{"compound": "the second transition state in the aqueous cleavage of the Ga-As bond of Ga(OH)2(H2O)-AsH2 (a cluster model of GaAs) by water", "system": "1 further explicit water, in pure water, hydrolysis; at this point: Ga-O forms and Ga-As breaks", "method": "B3LYP-D4/C-PCM", "forming Ga–O bond distance [Å]": 2.751, "∠(forming bond, bond to LG) [°]": 176}